DFT results

Q: What does r²SCAN+rVV10 give for orthorhombic Al2Ba2O5 (space group Immm) (remark: doubtful: it includes the strain energy of another functional's geometry)?
A: The E_f is -2.9 eV atom⁻¹.